1. monoclinic AgCsIn3RbTe6 in C2/c, monoclinic, temperature: 300: r2SCAN κ_L,c(300 K) from DFT (r2SCAN) + phonon BTE 0.18 W/(m·K)
2. rhombohedral KS2Sc in R-3m, rhombohedral, temperature: 300, grain: 20: r²SCAN+rVV10 κ_L,c(300 K) from DFT (r2SCAN) + phonon BTE 4.82 W/(m·K)
3. pyrochlore Ge2O7Y2 in Fd-3m, cubic, temperature: 300: r2SCAN κ_L,c(300 K) from DFT (r2SCAN) + phonon BTE 7.67 W/(m·K)
4. Sc2SeS2 in R-3m, temperature: 300: r²SCAN+rVV10 κ_L,c(300 K) from DFT (r2SCAN) + phonon BTE 1.66 W/(m·K)
5. AuAsTe in C2/c, temperature: 300: r²SCAN+rVV10 κ_L,c(300 K) from DFT (r2SCAN) + phonon BTE 4.54 W/(m·K)
6. tetragonal ordered Mg0.5Zn0.5S in P-4m2, tetragonal, temperature: 300: r²SCAN+rVV10 κ_L,c(300 K) from DFT (r2SCAN) + phonon BTE 15.45 W/(m·K)
7. monoclinic Ga2O5Pt in C2/m, monoclinic, temperature: 300: r2SCAN κ_L,c(300 K) from DFT (r2SCAN) + phonon BTE 14.79 W/(m·K)
8. orthorhombic Ga12N14O2Zn5 in Imm2, orthorhombic, temperature: 300, grain: 100: r2SCAN κ_L,c(300 K) from DFT (r2SCAN) + phonon BTE 47.99 W/(m·K)